## hydroxylated α-Al2O3 (0001) with a bridging OH density of 15.3 nm⁻², reaction O-H* + O-Al(OiPr)2* → (O)2Al(OiPr)* + iPrOH (later ligand exchange; following O-H* + Al(OiPr)3 → O-Al(OiPr)2* + iPrOH; the grafted Al is bonded to one O and two OH of the surface), computational cell spanning 1.37 nm^2
rev-vdW-DF2//r2SCAN+rVV10 results
remark: not checked against measurements
reaction energy ΔE with the products at infinite separation: 0.68 eV
ΔE (reaction, separated products, best site found): 0.62 eV
reaction energy to the adsorbed products, before desorption: -0.16 eV
E_des of the gas-phase product: 0.84 eV

## Ga vacancy near the GaN(1-100)/SiO2 interface, 3.4 Å into the GaN from interface 2, site bonded to 4 N
HSE results
remark: one site in one model; the defect moves or rebonds away from this site; this method missed its lab check; includes rebonding
ΔQ (+2/0): 14.4 amu^½ Å

## NH2/NH-terminated β-Si3N4(0001) (6.0 NH2/nm², 6.0 NH/nm²), etch step (*N)2(*NH)SiCl + HF(g) + H2O(g) → (*N)2(*NH)SiF + HCl(g) + H2O(g) (HF replacing Cl, with H2O as the proton's relay), lateral cell size: 1.50 nm²
transition-state theory on HSE06-D3(BJ)//r2SCAN+rVV10 with a CCSD(T) cluster correction results
remark: r2SCAN+rVV10 missed its lab check on barriers; a higher saddle may lie on the way
log10 of the rate constant in s⁻¹ for reaction from the adsorbed state at 25 °C: -24.2
log10 of the rate constant in s⁻¹ for reaction from the adsorbed state at 250 °C: -7.8
log10 of the rate constant in s⁻¹ for reaction from the adsorbed state at 600 °C: 0.9

## hydroxylated (-111) surface of monoclinic HfO2 (2.3 terminal OH/nm², 2.3 bridging OH/nm², 2.3 H2O/nm²), surface Hf atom (bonded to 7 O, and to O of the adsorbate; 2.3 Å below the adsorbate-free surface's top heavy atom) beside adsorbed atomic O, coverage 0.76 × 10¹⁴ cm⁻²
PBEsol ΔSCF on r2SCAN+rVV10 geometries results
remark: its lab check passed, but had no case like this; its calibration, in a metal, may not carry over; less sure for a transition metal in a compound
Hf 4f7/2 core-level binding energy (CLBE, from the surface's pre-adsorption vacuum level, aligned to one measured peak): 20.76 eV

## AsGa, As-O pair (As_{Ga}–O_{As}), charge -1, atom: Ga with 1 O at 1.89 Å and 3 As at 2.44 to 2.56 Å, 1.9 Å from the defect
r2SCAN ΔSCF results
remark: such values missed their lab check, which had only other elements; one k-point can split like atoms by about 0.3 eV; it probably gave Ga-O's shift in GaAs the wrong sign
Ga 2p core-electron binding energy shift (ΔCEBE) relative to the pristine lattice: -0.15 eV

## wurtzite AlN (P63mc), Hf on Al's site next to a vacancy of N, charge -1, spin 1/2, about C1 symmetry, nucleus: Al with 3 N at 1.93 to 1.95 Å, 2.83 Å from the atom with the most spin
DD-PBE0 on HSE06 geometries results
remark: the isotropic part lacks core polarization
isotropic component of the aluminum-27 hyperfine interaction: 243 MHz
²⁷Al dipolar hyperfine coupling b (A_∥ = a_iso + 2b): 16.4 MHz

## LaAlO3 in the amorphous state, reaction La-O + HBr → La-Br + H-O of one molecule with one La-O bond, one 2.79 Å bond, chosen for its low-lying saddle point, between the attacked La (bonded to 6 O) and the leaving O (bonded to 4 La, at 87°, 127° and 130° to the bond)
PBE0-D3(BJ) on r2SCAN+rVV10 geometries results
remark: a learned potential made the glass
theoretical zone-centre energy gap of the cell prior to the molecule's arrival: 6.04 eV

## O2Si (No. 92), tetragonal α-cristobalite, [100] tension, other five stress components relaxed
GGA-PBEsol results
remark: the structure may change to another form before the highest stress
true tensile stress at 32.5% strain: 41.8 GPa
true tensile stress at 35% strain: 44.9 GPa
true tensile stress at 36.2% strain: 46.3 GPa
true tensile stress at 36.9% strain: 46.7 GPa

## CH3C(C)CH* dissociation into CH3CC* and CH* on the Al/Ru-terminated RuAl(110) surface
harmonic transition-state theory on r2SCAN+rVV10//rev-vdW-DF2 results
remark: the same calculation in rev-vdW-DF2 missed its lab check on barriers; the slab's lower magnetic state isn't used
200 °C forward rate constant, log10(k/s⁻¹): 5.7
300 °C forward rate constant, log10(k/s⁻¹): 7.0
400 °C forward rate constant, log10(k/s⁻¹): 8.0
log10 k_b (s⁻¹ per site, unit coverages) at 300 °C: 2.2

## amorphous InGaZnO4 (cooled at 3 K/ps), O atom (bonded to 1 In and 3 Zn; 3.34 Å from the defect) at an O vacancy with one H 4.4 Å away (charge +1; as H on metal; the missing O was bonded to 2 Ga and 1 Zn; the metals nearest to the vacant site are Ga at 1.8 Å, Ga at 2.0 Å, Zn at 2.7 Å, Zn at 2.9 Å and Zn at 3.2 Å)
LAK on r2SCAN geometries results
remark: such values missed their lab check; a learned potential made the glass
C_Q(¹⁷O): 0.87 MHz

## aqueous cleavage of the Si-P bond of SiH2(OH)-PH2 (a cluster model of phosphorus-doped silicon) by HF with H3O⁺, 3 extra explicit H2O, [preassociated etchant] = 1 M, associative mechanism
PBE0-D3(BJ)/SMD//B3LYP-D4 results
remark: this method missed its lab check
ΔG of the reactant complex vs. separated reactants (25 °C): 20.8 kJ mol⁻¹
G_rel of the 1st TS (Si–F formation with 2-fold H transfer, 25 °C, separated reactants as reference): 51.0 kJ mol⁻¹
Gibbs free energy of the first intermediate (adduct) relative to the separated reactants at 25 °C: 17.5 kJ mol⁻¹
ΔG‡(TS2, H transfer) measured from the separated reactants at 25 °C: 42.9 kJ mol⁻¹
second-intermediate free energy referenced to the free reactants (adduct, 25 °C): 15.7 kJ mol⁻¹
Gibbs free energy of the third intermediate (adduct) relative to the separated reactants at 25 °C: 4.4 kJ mol⁻¹

## reactant complex of the gas-phase ligand exchange NbBr5 + Al(N(CH3)2)3 → Nb(N(CH3)2)Br4 + Al(N(CH3)2)2Br, multiplicity = 1
ωB97X-D3(BJ) results
Al–Br separation for the bond created by the reaction: 2.78 Å
aluminum-bromine bond order from Mayer analysis for the bond that the reaction forms: 0.30

## gaseous Si(nPr)F3, name: trifluoro(propyl)silane
binary-encounter-Bethe (BEB) theory on G0W0 levels//ωB97X-D3(BJ) results
remark: not checked against measurements
peak position of the electron-impact ionization cross section: 90 eV

## rutile O2Ti (No. 136), Mn-on-Ti substitution, charge -1, spin 2, about D2h symmetry, nucleus: Mn with 6 O at 1.94 to 2.09 Å, part of the defect and with the most spin
r2SCAN on HSE06 geometries results
net spin within the atom's Voronoi cell: 3.624 electrons

## Cl_O in amorphous In-Ga-Zn-O (In:Ga:Zn = 1:1:2)
r²SCAN results
remark: a learned potential made the glass; not checked against measurements
standard deviation σ of the site-resolved reaction energies for filling oxygen vacancies of charge +2 from ½Cl2 to give defects of charge +1 with the Fermi level at the bottom of the conduction band: 0.76 eV

## amorphous In-Ga oxide (In:Ga = 2:1), O atom (neighbours Ga at 2.01 Å (which has 6 O), In at 2.07 Å (6 O), In at 2.11 Å (6 O)), defect-free, quenched sample 3, 1 eV broadening, energy scale calibrated to ZnO's measured peak
r2SCAN with a full core hole results
remark: not checked against measurements; a learned potential made the glass
oxygen K-edge photoabsorption cross section at peak 1 of 2: 0.79 Mb
σ_peak (O K-edge, 2nd of 2 peaks): 0.93 Mb